First-principles data

Q: What does DFT (PBEsol) give for trigonal Mo₄TiZrN₆ (P3̄m1, trigonal)?
A: The E_f is -0.93 eV atom⁻¹.

Task: estimate the PET-OMat-S (machine-learned potential) result for trigonal NbTaC (P3̄m1, trigonal) (+1.5% (112̄0) biaxial strain, out-of-plane dimension fixed) (remark: without LO-TO splitting).
Answer: top zone-centre optical mode 621 cm-1

Task: estimate the LAK result for a freestanding sheet of TiZrS₆ (in-plane ε_xx = ε_yy = +3%) (remark: doubtful).
Answer: electron affinity (EA) 5.04 eV

Task: estimate the DFT (PBEsol) result for B1 aluminium nitride (at 3 gigapascals).
Answer: hole effective mass m_h* harmonically averaged over directions 0.583 m₀

Q: What does DFT (PBEsol) give for rhombohedral TaLi₂PO₆ (R3, rhombohedral) (remark: without LO-TO splitting)?
A: The top zone-centre optical mode is 932 cm-1.

Task: estimate the DFT-LDA result for hexagonal molybdenum monophosphide.
Answer: lowest optical-branch frequency at the BZ center (negative for an imaginary mode) 417.3 cm-1

Q: What does DFT (PBE) give for tetragonal manganese nickel nitride (Mn₃NiN) (P4̄m2, tetragonal)?
A: The D_calc is 7.047 g cm⁻³, the nearest-neighbor distance averaged over all atoms is 2.053 angstrom, the lattice constant a is 3.834 angstrom, the unit cell dimension c is 7.614 angstrom and the ⟨d_NN⟩ (Ni site, 12-fold coordination) is 2.706 angstrom.

Task: estimate the DFT (PBEsol) result for beta-trisilicon tetranitride (P6₃/m, hexagonal) (+2.25% (112̄0) biaxial strain, out-of-plane dimension fixed).
Answer: nearest-neighbor distance averaged over all atoms 1.758 angstrom, minimum first-shell coordination distance d_min of Si 1.753 angstrom and largest Si–ligand distance in the first coordination shell 1.775 angstrom

Q: What does DFT (PBE) give for trigonal Ga₂InSb₃ (P3m1, trigonal) (remark: doubtful: it includes the strain energy of another functional's geometry)?
A: The E_f is -0.12 eV atom⁻¹.

Task: estimate the DFT-LDA result for trigonal FeMoP₂ (P3̄m1, trigonal).
Answer: E_f -0.70 eV atom⁻¹

Task: estimate the DFT-LDA result for cubic Al₄CdMgO₈ (F4̄3m, cubic).
Answer: m_e* 0.35 m₀

Q: What does DFT (PBEsol) give for MgCo3Ni3Sn6 (Cmm2)?
A: The computed E_gap is 0.00 eV.

Task: estimate the GLLB-SC result for triclinic Pb₂BaAs₂O₈ (P1, triclinic) (biaxially strained by -1% in the (010) plane).
Answer: m_e* 0.57 m₀

Q: What does DFT-LDA give for trigonal Ni₂NBr (P3m1, trigonal)?
A: The elastic stiffness coefficient c33 is 177.6 GPa, the elastic stiffness coefficient c44 is 19.81 GPa, the VRH Poisson's ratio is 0.405, the polycrystalline longitudinal sound velocity is 4.925 km/s, the v_t (polycrystal) is 1.970 km/s and the elastic Debye temperature θ_D is 280.2 K.

Task: estimate the SevenNet-0 (machine-learned potential) result for CoMnNi (P3m1).
Answer: E_f 0.11 eV atom⁻¹

Experiment gives MgH2 (P42/mnm) a refractive index of 1.96 (at 589 nm, greatest principal value).
Task: estimate the DFT (PBEsol) result for α-PbO2-type magnesium dihydride (initial space group Pca2_1).
Answer: lowest optical-branch frequency at the BZ center (negative for an imaginary mode) 176.9 cm-1, average high-frequency dielectric constant 4.296 and zero-frequency electronic refractive index (directional average) 2.073